HISS predicts that O interstitial near the o-Hf0.5Zr0.5O2(100)/a-Al2O3 interface (2.4 Å into the amorphous Al2O3 from interface 1, bonded to 4 Al at charge 0, bonded to 3 Al at charge -2, Fermi level at the VBM of orthorhombic Hf0.5Zr0.5O2, against O2 molecules) (remark: one site in one model; not checked against measurements) has a formation energy (q = 0) of 0.91 eV.

r²SCAN predicts that hydrogen interstitial close to the amorphous HfO2/amorphous SiO2 interface (within amorphous HfO2, 1.8 Å off interface 1, attached to 1 O in charge state q = +1, to 2 Hf in charge state q = -1, electron chemical potential at the VBM of a-HfO2, H2 molecules as reference) (remark: one site in one model; its depth differs with its charge; not checked against measurements) has a formation energy (q = +1) of -2.32 eV.

rev-vdW-DF2 predicts that SiHCl2 adsorbed on the Si-terminated Mo3Si(110) surface precovered with 8.9 Si atoms/nm² (A = 1.35 nm²) (remark: this method missed its lab check on clean surfaces) has a formation energy referenced to gas-phase HCl, SiH4 and H2 of -2.48 eV and a shift in adsorption energy vs. the clean surface (positive if weaker) of 0.37 eV.

rev-vdW-DF2 predicts that adsorbed SiH3SiH on Ni–Si-terminated NiSi(010) (lattice constants ordered b < a < c) (remark: this method missed its lab check) has a formation energy relative to SiH4(g) and H2(g) of -1.66 eV.

HSE gives interstitial H near the interface of SiO2 on Si0.75Ge0.25(110) strained to Si (0.2 Å into the Si0.75Ge0.25 from interface 1, bonded to 1 Si at charge +1, bonded to 1 Si at charge -1, Fermi level at the VBM of Si0.75Ge0.25, against H2 molecules) (remark: one site in one model; its rebonding leaves an atom further out short of a bond; not checked against measurements) a formation energy (q = 0) of 1.51 eV.

r2SCAN+rVV10//rev-vdW-DF2 predicts that NH2 on N(CH3)2-precovered Mo(321) (3.6 N(CH3)2/nm²) (A = 1.11 nm²) (remark: the same calculation in rev-vdW-DF2 missed its lab check on clean surfaces) has a formation energy relative to NH3(g) and H2(g) of -1.39 eV and a shift in adsorption energy vs. the clean surface (positive if weaker) of 0.47 eV.

optB88-vdW//rev-vdW-DF2 gives adsorbed SiH2Br on the silicon-terminated (210) surface of HfSi (indexed with b < c < a) (remark: the same calculation in rev-vdW-DF2 missed its lab check) a formation energy referenced to gas-phase SiH4, HBr and H2 of -2.21 eV.

RPBE//rev-vdW-DF2 gives SiF2I* on Si/Ti-terminated Ti5Si3(0001) (remark: the same calculation in rev-vdW-DF2 missed its lab check; the program warned about an electronic state; some starts fell apart, so it may be short-lived) a formation energy relative to HF(g), SiH4(g), HI(g) and H2(g) of -4.12 eV.

rev-vdW-DF2 predicts that RuCl2(CO)* on Al/Ru-terminated RuAl(110) (remark: this method missed its lab check) has a formation energy relative to Ru(s), CH4(g), H2O(g), HCl(g) and H2(g) of -0.63 eV.

optB88-vdW//rev-vdW-DF2 gives CCF2 on the (100) surface of iridium (remark: the same calculation in rev-vdW-DF2 missed its lab check) a formation energy referenced to gas-phase CH4, HF and H2 of 2.92 eV.

rev-vdW-DF2 gives Ru/Si-terminated CsCl-type RuSi(110) precovered with 14.4 Si per nm², with N(CH3)2 adsorbed (A = 0.97 nm²) (remark: this method missed its lab check on clean surfaces; the surface itself rearranges) a formation energy referenced to gas-phase CH4, NH3 and H2 of 1.05 eV and a shift in adsorption energy vs. the clean surface (positive if weaker) of -0.44 eV.

r²SCAN gives oxygen interstitial close to the amorphous HfO2/amorphous In2O3 interface (1.0 Å into the amorphous In2O3 from interface 1, bonded to 1 Hf + 2 In at charge +2, bonded to 2 Hf + 2 In at charge -2, Fermi level at the VBM of amorphous In2O3, against O2 molecules) (remark: one site in one model; the defect moves or rebonds away from this site; not converged with the cell's size; not checked against measurements) a formation energy (q = 0) of 0.80 eV.

optB88-vdW//rev-vdW-DF2 predicts that Ta(cyclo[CCHCHCHCH])(CO)4 adsorbed on N-terminated ε-TaN(10-11) (remark: the same calculation in rev-vdW-DF2 missed its lab check; an adsorbate's ring lies on the surface, and has nearly left its metal; some starts fell apart, so it may be short-lived) has a formation energy relative to Ta(s), CH4(g), H2O(g) and H2(g) of 8.22 eV.

r2SCAN+rVV10//rev-vdW-DF2 predicts that Zr(CH3C(CH2)CH3)F3 adsorbed on Al-terminated D023-ZrAl3(110) (remark: the same calculation in rev-vdW-DF2 missed its lab check) has a formation energy relative to Zr(s), CH4(g), HF(g) and H2(g) of -4.33 eV.

HISS gives P on Si's site near the interface of SiO2 on Si(001) (model 3) (1.5 Å into the amorphous SiO2 from interface 2, at a site bonded to 4 O, Fermi level at the VBM of Si, against black P and Si) (remark: one site in one model; not checked against measurements) a formation energy (q = +1) of 2.74 eV.

HSE predicts that interstitial H near the interface of HfO2 on Ge(001) (0.1 Å into the Ge from interface 2, the lower (001) face of Ge against HfO2, bonded to 1 O at charge +1, bonded to 1 O at charge -1, Fermi level at the VBM of Ge, against H2 molecules) (remark: one site in one model; includes a wider rearrangement of the stack; its depth differs with its charge; not checked against measurements) has a formation energy (q = +1) of -2.17 eV.

optB88-vdW//rev-vdW-DF2 gives MoO(OH)Cl2 adsorbed on Mo/Si-terminated tetragonal MoSi2(110) (remark: the same calculation in rev-vdW-DF2 missed its lab check) a formation energy relative to Mo(s), HCl(g), H2O(g) and H2(g) of -4.70 eV.

r²SCAN gives interstitial C near the interface between nitrided SiO2 and the (11-20) face of 4H-SiC (0.1 Å into the amorphous SiO2 from interface 2, bonded to 1 H + 1 N + 1 Si at charge +2, bonded to 1 O + 2 Si at charge -2, Fermi level at the VBM of 4H-SiC, against graphite) (remark: one site in one model; the defect moves or rebonds away from this site; not checked against measurements) a formation energy (q = +2) of 3.67 eV, a formation energy (q = +1) of 3.43 eV and a formation energy (q = 0) of 3.35 eV.

HSE predicts that a Ga vacancy near the interface of Al2O3 on As-terminated In0.5Ga0.5As(001) (2.4 Å into the In0.5Ga0.5As from interface 2, the lower As-terminated (001) face of In0.5Ga0.5As against Al2O3, at a site bonded to 4 As, Fermi level at the VBM of In0.5Ga0.5As, against α-Ga) (remark: one site in one model; not converged with the cell's size; a hybrid's energy for a metal is a doubtful reference; not checked against measurements) has a formation energy (q = -2) of 4.27 eV and a formation energy (q = -3) of 5.01 eV.

HSE predicts that interstitial H in amorphous In-La oxide (In:La = 5:1) (mean over 3 sites with 2 In + 1 La around the hydroxyl's O, Fermi level at the conduction band minimum, against ½H2) (remark: a learned potential made the glass; not checked against measurements) has a defect formation energy, q = +1 of -0.73 eV.

HISS predicts that self-trapped holes (a peroxide at charge +2) in amorphous Ga-Zn oxide (Ga:Zn = 1:1) (on atoms within a few Å of an O site at the top of the valence band, originally bonded to Ga at 1.85 Å, Zn at 1.92 Å, Zn at 2.04 Å, Fermi level at the conduction band minimum, against the perfect film) (remark: a learned potential made the glass; not checked against measurements, and a related check on crystals missed; one site in one model) has a defect formation energy, q = +2 of 4.96 eV.

rev-vdW-DF2 predicts that CH2OH adsorbed on Ru(0001) precovered with 1.3 dmpd per nm² (1.59 nm² cell, dmpd: 2,4-dimethylpentadienyl) (remark: this method missed its lab check on clean surfaces) has a formation energy referenced to gas-phase CH4, H2O and H2 of 0.89 eV.

r2SCAN+rVV10//rev-vdW-DF2 predicts that SiH2Cl on the Si-terminated IrSi(011) surface (axes b < a < c) with a precoverage of 19.1 Ir per nm² (A = 1.57 nm²) (remark: the same calculation in rev-vdW-DF2 missed its lab check on clean surfaces; an adsorbed state may be short-lived) has a formation energy referenced to gas-phase SiH4, HCl and H2 of -2.78 eV and a shift in adsorption energy vs. the clean surface (positive if weaker) of -0.08 eV.

rev-vdW-DF2 predicts that HfH(cyclo[CCHCHCHCH])Cl adsorbed on Hf/N-terminated HfN(100) (remark: this method missed its lab check) has a formation energy relative to Hf(s), CH4(g), HCl(g) and H2(g) of 1.00 eV.